Computed values

* H-capped germanium (100)-(2×1) surface, one H on each atom of the dimers, reaction SnCl4 → SnCl3* + Cl*, 1.28 nm² supercell: r²SCAN+rVV10 d_TS(Sn–Ge) of the bond formed in the reaction 2.77 Å, d_TS(Cl–Ge) of the bond formed in the reaction 3.32 Å, Sn–Cl separation at the saddle point for the bond that breaks 2.48 Å, minimum possible magnitude of the transition state's imaginary frequency 134 1/cm